MnBO3 in C2/c / HSE06 hybrid DFT / magnetic moment per atom 0.00 Bohr magnetons per atom
La<sub>4</sub>Pt<sub>3</sub>Si(0 0 1) surface in Pmm2 / r2SCAN+rVV10 / surface energy 0.90 J/m²
Y<sub>2</sub>MgBe<sub>2</sub>Si<sub>2</sub>O<sub>10</sub> in P2<sub>1</sub>/c, neutral O vacancy (VO), O-rich growth conditions / r2SCAN meta-GGA / ΔE<sub>f</sub> 6.11 eV
Sc7Ge2Te2 in Imm2, (001) surface / r2SCAN meta-GGA / surface energy 0.96 J/m²
TiNi3-type ThPd<sub>3</sub> / r2SCAN meta-GGA / volume 18.5 Å3/atom
Cu<sub>3</sub>HfTe<sub>4</sub> in P-43m / r2SCAN meta-GGA / volume 26.6 Å3/atom
SrPt<sub>2</sub>As<sub>2</sub>(1 0 -2) surface in P2<sub>1</sub>/c / r2SCAN+rVV10 / workfunction 4.55 eV
Y3NiSi3 in Imm2 / r2SCAN meta-GGA (remark: the magnetic order is undecided) / magnetic moment per atom 0.11 Bohr magnetons per atom
Sc<sub>5</sub>Rh<sub>2</sub> in P6<sub>3</sub>/mmc / r2SCAN meta-GGA / volume 20.1 Å3/atom
Pr5As4Te in Immm / r2SCAN meta-GGA / volume 29.2 Å3/atom
SmThPo<sub>6</sub> in Amm2 / r2SCAN+D4 (remark: 4f moments left out) / magnetic moment per atom 0.00 Bohr magnetons per atom
Sr2MgTeO6 in C2/m, (111) surface / r2SCAN meta-GGA / surface energy 1.36 J/m²
ZnRh2O4 in Fd-3m / r2SCAN+rVV10 / mass per unit volume 7.26 g/cm3 / formation energy with respect to competing phases -28 meV atom⁻¹ / cohesive energy (E<sub>coh</sub>) 4.71 eV/atom
Pb<sub>7</sub>Bi in Fm-3m / r2SCAN+rVV10 / magnetic moment per atom 0.00 Bohr magnetons per atom
La<sub>2</sub>Zr<sub>2</sub>O<sub>7</sub> in Fd-3m / HSE06 hybrid DFT / calculated minimum vertical gap between the valence and conduction bands 5.65 eV / mass per unit volume 6.06 g/cm3 / formation energy with respect to competing phases -54 meV atom⁻¹; vs experiment: density 6.07 g/cm³ (pyrochlore, single crystal, X-ray density, X-ray diffraction)
MnAu3(BrO3)6 in P-1 / r2SCAN meta-GGA (remark: the magnetic order is undecided) / magnetic moment per atom 0.14 Bohr magnetons per atom